{"compound": "V5Co", "space_group": "No. 65", "method": "HSE06", "remark": "doubtful: it includes the strain energy of another functional's geometry", "formation enthalpy [eV atom⁻¹]": -0.03}
{"compound": "YbPd3B2", "space_group": "No. 191", "method": "TPSS", "formation enthalpy [eV atom⁻¹]": -0.44}
{"compound": "Mn3Fe2Co", "space_group": "No. 8", "method": "RPA@PBEsol", "remark": "doubtful: it includes the strain energy of another functional's geometry", "formation enthalpy [eV atom⁻¹]": 0.11}
{"compound": "LaCu5", "space_group": "No. 216", "method": "PET-OMAD-S (machine-learned potential)", "formation enthalpy [eV atom⁻¹]": -0.04, "experiment": "LaCu5 (P6/mmm): formation enthalpy -75.7 kJ/mol, or -0.131 eV/atom (298 K)"}
{"compound": "MgPd2Si2", "space_group": "Cmcm", "method": "r²SCAN-L", "remark": "doubtful: it includes the strain energy of another functional's geometry", "formation enthalpy [eV atom⁻¹]": -0.42}
{"compound": "Y4CoCuS2", "space_group": "Amm2", "method": "LDA", "remark": "doubtful: it includes the strain energy of another functional's geometry", "formation enthalpy [eV atom⁻¹]": -1.23}
{"compound": "C4Cl6", "space_group": "No. 12", "method": "PET-MAD-S 1.6+D3(BJ) (machine-learned potential)", "formation enthalpy [eV atom⁻¹]": 0.04}
{"compound": "ScAl2BN4", "space_group": "P2/m", "method": "PBEsol", "formation enthalpy [eV atom⁻¹]": -0.86}
{"compound": "TiSnPt2S8", "space_group": "C2/m", "method": "PET-OMat-S (machine-learned potential)", "formation enthalpy [eV atom⁻¹]": -0.56}
{"compound": "PtV2S2Se4", "space_group": "C2/m", "method": "HSE06+D3(BJ)", "remark": "doubtful: it includes the strain energy of another functional's geometry", "formation enthalpy [eV atom⁻¹]": -0.70}
{"compound": "BeMnO2", "space_group": "No. 122", "method": "r²SCAN", "remark": "not the ground state", "formation enthalpy [eV atom⁻¹]": -2.36}
{"compound": "LaYCo", "space_group": "No. 71", "method": "PBEsol", "formation enthalpy [eV atom⁻¹]": -0.13}